DFT results

HSE06 (partly with r²SCAN force constants) + T-matrix and Boltzmann transport run on cubic boron arsenide (F-43m), aluminum-on-boron substitution (AlB), neutral, 1e20 defects/cm³ (remark: the same calculation in r2SCAN missed its lab check) finished: κL (300 K, defect mass perturbation only) = 968 W/m-K, lattice thermal conductivity κL at room temperature including only the force-constant perturbation of the defect = 210 W/m-K